## C32H30O8S2 [P-1], at p = 1.5 GPa
rVV10 results
hole effective mass (harmonic mean over directions): 5.521 m_0

## chalcopyrite copper aluminum selenide, -1.5% biaxial strain parallel to (100)
r²SCAN results
hole effective mass (harmonic mean over directions): 0.490 m_0
energy relative to the unstrained structure: 2.851 meV/atom
average in-plane stress (tensile positive): -1.389 GPa

## Li2MgSiS4 [I-4], +2% biaxial strain parallel to (001)
HSE06 results
remark: doubtful
hole effective mass (harmonic mean over directions): 1.209 m_0

## Ca2TeF2 [P-3m1], under biaxial strain of -1.5% in the (11-20) plane, other dimensions fixed
GGA-PBEsol results
remark: doubtful
hole effective mass (harmonic mean over directions): 0.575 m_0

## Sb4SSe3Te2 [R3m], -2% biaxial strain parallel to (0001)
r2SCAN+D3(BJ) results
hole effective mass (harmonic mean over directions): 0.647 m_0
energy relative to the unstrained structure: 6.896 meV/atom
average in-plane stress (tensile positive): -1.973 GPa

## gittinsite (CaZrSi2O7)
MS2 results
remark: doubtful
hole effective mass (harmonic mean over directions): 2.717 m_0

## Na3Cl2Br [P-3m1]
GGA-PBEsol results
hole effective mass (harmonic mean over directions): 1.146 m_0

## Al5PAs3Sb [Imm2], on the lattice of Ga5PAs3Sb
HSE06 results
remark: doubtful
hole effective mass (harmonic mean over directions): 0.291 m_0

## BeMg2Se2Te [P3m1]
GGA-PBEsol results
hole effective mass (harmonic mean over directions): 0.397 m_0
arithmetic mean of the Voigt and Reuss shear moduli: 19.17 GPa
isotropic Young's modulus in the Voigt–Reuss–Hill (VRH) scheme: 51.09 GPa
C11: 81.14 GPa
C12: 35.26 GPa

## PbCd4Se5 [I-4]
GGA-PBEsol results
remark: doubtful
hole effective mass (harmonic mean over directions): 0.890 m_0

## Nb2S5 [Pnma]
MGGAC results
hole effective mass (harmonic mean over directions): 1.383 m_0

## C7H4Br2Se [P2_1/m]
rVV10 results
remark: doubtful
hole effective mass (harmonic mean over directions): 2.502 m_0